MgGe (Cmcm) / G0W0 from r²SCAN / τ$_{e}$ at 2 eV (G₀W₀) 5.8 fs / G0W0 electron inelastic scattering length at 2 eV 5.1 nm / G0W0 electron inelastic scattering length at 5 eV 1.8 nm / hot-hole lifetime at 2 eV (G0W0) 5.9 fs / hole IMFP at 2 eV (G0W0) 4.3 nm
tetragonal Au1 Cu3 (I4/mmm) / G0W0 from r²SCAN / τ$_{e}$ at 2 eV (G₀W₀) 13.6 fs / G0W0 electron inelastic scattering length at 2 eV 16.6 nm / G0W0 electron inelastic scattering length at 5 eV 3.3 nm / hot-hole lifetime at 2 eV (G0W0) 19.3 fs / hole IMFP at 2 eV (G0W0) 3.6 nm
tetragonal Ga3 Ir2 (P$\bar{4}$c2), start: r²SCAN / G0W0 from r²SCAN / τ$_{e}$ at 2 eV (G₀W₀) 11.8 fs / G0W0 electron inelastic scattering length at 2 eV 5.0 nm / hot-hole lifetime at 2 eV (G0W0) 4.7 fs / hole IMFP at 2 eV (G0W0) 0.6 nm / G0W0 electron inelastic scattering length at 5 eV 1.9 nm
MoZn3Ga3 (R-3m), start: r²SCAN / G0W0 from r²SCAN / τ$_{e}$ at 2 eV (G₀W₀) 5.4 fs / G0W0 electron inelastic scattering length at 2 eV 3.3 nm / hot-hole lifetime at 2 eV (G0W0) 11.6 fs / hole IMFP at 2 eV (G0W0) 4.5 nm / G0W0 electron inelastic scattering length at 5 eV 1.8 nm
cubic In1 Pd1 (P2$_{1}$3) / G0W0 from r²SCAN / τ$_{e}$ at 2 eV (G₀W₀) 17.7 fs / G0W0 electron inelastic scattering length at 2 eV 10.1 nm / G0W0 electron inelastic scattering length at 5 eV 3.5 nm / hot-hole lifetime at 2 eV (G0W0) 15.5 fs / hole IMFP at 2 eV (G0W0) 3.1 nm
orthorhombic H3 Ni1 Sc1 (Cmcm), start: r²SCAN / G0W0 from r²SCAN / τ$_{e}$ at 2 eV (G₀W₀) 5.1 fs / G0W0 electron inelastic scattering length at 2 eV 1.3 nm / hot-hole lifetime at 2 eV (G0W0) 4.3 fs / hole IMFP at 2 eV (G0W0) 0.5 nm / G0W0 electron inelastic scattering length at 5 eV 0.3 nm
Os4AlSi3 (P4/mmm), start: r²SCAN / G0W0 from r²SCAN / τ$_{e}$ at 2 eV (G₀W₀) 14.2 fs / G0W0 electron inelastic scattering length at 2 eV 5.4 nm / hot-hole lifetime at 2 eV (G0W0) 7.7 fs / hole IMFP at 2 eV (G0W0) 3.5 nm / G0W0 electron inelastic scattering length at 5 eV 3.0 nm
trigonal Ga2 Lu1 Pt2 (P$\bar{3}$m1) / G0W0 from r²SCAN / τ$_{e}$ at 2 eV (G₀W₀) 16.7 fs / G0W0 electron inelastic scattering length at 2 eV 8.2 nm / G0W0 electron inelastic scattering length at 5 eV 1.3 nm / hot-hole lifetime at 2 eV (G0W0) 10.7 fs / hole IMFP at 2 eV (G0W0) 4.9 nm
C54 TiSi2 (Fddd) / G0W0 from r²SCAN / τ$_{e}$ at 2 eV (G₀W₀) 11.0 fs / G0W0 electron inelastic scattering length at 2 eV 4.1 nm / G0W0 electron inelastic scattering length at 5 eV 1.0 nm / hot-hole lifetime at 2 eV (G0W0) 7.7 fs / hole IMFP at 2 eV (G0W0) 3.9 nm
tetragonal Au1 Hg2 (I4/mcm), start: r²SCAN / G0W0 from r²SCAN / τ$_{e}$ at 2 eV (G₀W₀) 11.9 fs / G0W0 electron inelastic scattering length at 2 eV 11.7 nm / hot-hole lifetime at 2 eV (G0W0) 11.6 fs / hole IMFP at 2 eV (G0W0) 11.6 nm / G0W0 electron inelastic scattering length at 5 eV 3.1 nm
orthorhombic Ba1 Ga1 Si5 (Pnma), start: r²SCAN / G0W0 from r²SCAN / τ$_{e}$ at 2 eV (G₀W₀) 13.4 fs / G0W0 electron inelastic scattering length at 2 eV 5.5 nm / G0W0 electron inelastic scattering length at 5 eV 1.3 nm
LiSr2As (R3m), start: r²SCAN / G0W0 from r²SCAN / τ$_{e}$ at 2 eV (G₀W₀) 3.3 fs / G0W0 electron inelastic scattering length at 2 eV 1.0 nm / hot-hole lifetime at 2 eV (G0W0) 8.6 fs / hole IMFP at 2 eV (G0W0) 2.0 nm / G0W0 electron inelastic scattering length at 5 eV 0.4 nm